{"formula": "orthorhombic Si3GePb2", "sg": "#22", "xc": "MACE-MPA-0 (machine-learned potential)", "min. optical phonon freq. at Γ (imag. as negative) [1/cm]": -65.58}